DFT results

Within LDA, a 2D slab of Cr2Si2Te5S (remark: doubtful: it includes the strain energy of another functional's geometry) is found to have an enthalpy of mixing from the two-dimensional end members CrSiTe3 and CrSiS3 of the same structure type of 16.27 meV atom⁻¹.